Calculated properties

Q: What does ωB97X-D3(BJ) give for gaseous Nb(CH3O)4(CH3)?
A: The electric dipole moment is 1.62 D.

Task: estimate the r2SCAN+rVV10 result for the reaction Bi (adatom) + As (top layer) → Bi (top layer) + As (adatom) (an adatom's exchange into the top layer) on clean Si(001)-(2×1) capped with a single atomic layer of As (2.36 nm² supercell) (remark: not checked against measurements).
Answer: E_act 1.72 eV and barrier for the reverse reaction 0.96 eV

Q: What does rev-vdW-DF2//r2SCAN+rVV10 give for a full inhibitor layer of ethanol (bound by EtOH → C2H5O* + ½ H2) on Co(0001) (clean surface) (grafting density 5.4 molecules/nm², 1.47 nm² simulation cell) (remark: r2SCAN+rVV10 missed its lab check on layers' densities and losses)?
A: The layer-averaged reaction energy per molecule is -0.71 eV and the reaction energy for re-adsorption of the most weakly bound molecule is -0.49 eV.

Q: What does r2SCAN+rVV10 give for the reaction N-H* + Hf(NMe2)4 → N-Hf(NMe2)3* + HNMe2 (first ligand exchange) on amorphous Si3N4 with 4.3 NH2 and 4.3 NH per nm² (1.16 nm² supercell) (remark: this method missed its lab check on barriers; its edge-sharing tetrahedra may be unusually reactive; one patch of a glass that a learned potential made)?
A: The E_TS relative to separated reactants is -0.76 eV, the reverse barrier from the adsorbed products is 0.66 eV and the ΔE‡_overall, largest rise from any state to a subsequent one, desorption step included is 0.70 eV.

Q: What does unimolecular rate theory on CCSD(T)//PBE0-D3(BJ) give for gaseous PhEt (10 Pa in 100 Pa of N2, PhEt: ethylbenzene) (remark: the same calculation in ωB97M-V missed its lab check on main-group rates; faster routes may be missing)?
A: The upper-limit log10 k_tot (k_tot in s⁻¹), single-step unimolecular dissociation, all channels, 100 °C is -26.9, the upper-limit log10 k_tot (k_tot in s⁻¹), single-step unimolecular dissociation, all channels, 200 °C is -17.2, the upper-limit log10 k_tot (k_tot in s⁻¹), single-step unimolecular dissociation, all channels, 300 °C is -10.9, the upper-limit log10 k_tot (k_tot in s⁻¹), single-step unimolecular dissociation, all channels, 400 °C is -6.5 and the T at which k_uni,max = 0.01 s⁻¹ (upper bound, all one-step unimolecular decomposition channels) is 545 °C.

Q: What does r2SCAN+rVV10//rev-vdW-DF2 give for the reaction Al(CH2CHCH2)(CH3)* → Al(CH3)* + CH2CHCH2* on Al/Ni-terminated NiAl(110) (remark: the same calculation in rev-vdW-DF2 missed its lab check; no saddle was found on the path)?
A: The E_max(proposed path) − E(adsorbed reactant) is 0.03 eV.

Task: estimate the transition-state theory on HSE06-D3(BJ)//r2SCAN+rVV10 with a ωB97M-V cluster correction result for the etch step (*Ge)2(*GeF)GeF + HF(g) → (*Ge)2GeF2 + *GeHF (HF breaking the Ge-Ge dimer bond) on Ge(100)-(2×1), with one F on each dimer atom (1.28 nm² cell) (remark: r2SCAN+rVV10 missed its lab check on barriers).
Answer: log10 of the reaction rate per free site in s⁻¹ from the gas phase at 1 Torr and 25 °C -12.7, log10 of the reaction rate per free site in s⁻¹ from the gas phase at 1 Torr and 250 °C -5.9, log10 of the reaction rate per free site in s⁻¹ from the gas phase at 1 Torr and 600 °C -2.1, log10 of the elementary-step rate constant in s⁻¹ from the adsorbed state at T = 25 °C -9.1, log10 of the elementary-step rate constant in s⁻¹ from the adsorbed state at T = 250 °C 0.4 and log10 of the elementary-step rate constant in s⁻¹ from the adsorbed state at T = 600 °C 5.4

Q: What does r2SCAN meta-GGA give for polar orthorhombic (Pca21) ZrO2 with Dy on 12.5% of the cation sites and compensating vacancies on 3.12% of the O sites (stress-free, one quasi-random Zr28Dy4O62 cell) (remark: not checked against measurements; a more distorted form of the stress-free polar phase is lower)?
A: The average high-frequency dielectric constant ε_∞ is 4.85.

Q: What does LAK on r2SCAN geometries give for a Ga atom (neighbours O at 1.84, 1.85, 1.90 and 1.91 Å; nearest metal Zn at 3.07 Å; 2.88 Å from the defect) at interstitial H (charge +1; as a hydroxyl; nearest metals In at 2.4 Å, In at 2.6 Å, Ga at 2.9 Å, Ga at 3.0 Å and Zn at 3.2 Å) in low-density a-InGaZnO4 (ρ = 5.24 g/cm³) (remark: such values missed their lab check; a learned potential made the glass)?
A: The ⁷¹Ga quadrupolar coupling constant C_Q is 28.6 MHz and the electric field gradient asymmetry parameter is 0.26.

Task: estimate the transition-state theory on r2SCAN+rVV10 (no better than guessing on published processes) result for the initial uptake of W(CO)6 with no inhibitor on bare TiN(100) versus amorphous Al2O3 with 7.2 OH per nm² (precursor at 10 Pa) (remark: this method missed its lab check on sticking probabilities; first steps on ideal surfaces, not a film's selectivity; one patch of a glass that a learned potential made; the limits are for a further step that takes 1 s or no time; the slab has a lower form; this approach missed its lab check on selectivity).
Answer: lower limit of log10 of the uptake rate on TiN(100) over that on Al2O3 at 250 °C 8.3, lower limit of log10 of the uptake rate on TiN(100) over that on Al2O3 at 350 °C 4.7, upper estimate of the log10 relative uptake rate, TiN (100) versus Al2O3, at 250 °C 10.5 and upper estimate of the log10 relative uptake rate, TiN (100) versus Al2O3, at 350 °C 9.5

Q: What does transition-state theory on optB88-vdW//r2SCAN+rVV10 give for the reaction HfCp(NMe2)3 → C11H22HfN3* + H* (by C-H scission; HfCp(NMe2)3 = (cyclopentadienyl)tris(dimethylamido)hafnium) at a full inhibitor layer of 1-hexyne (bound by BuCCH → C6H9* + ½ H2; 5.4 per nm²) on W(110) (clean surface) (1.48 nm² surface unit cell, gas-phase pressure of 10 Pa) (remark: not checked against measurements; from a constrained structure, not a true saddle; with estimated vibrations)?
A: The E_a(from adsorbed state, 250 °C) in the Arrhenius rate law is 5.29 eV, the log10(k/s⁻¹) from the adsorbed state at 250 °C is -42.8 and the log10 γ (γ = reaction probability per collision) at 250 °C is -54.9.

Q: What does ωB97M-V//ωB97X-D3(BJ) give for gaseous MoCl2Br⁺ (triplet, cation of: bromodichloromolybdenum) (remark: the singlet is spin-contaminated, so the true gap is probably about twice this)?
A: The ΔE_elec(singlet − triplet) is 0.23 eV.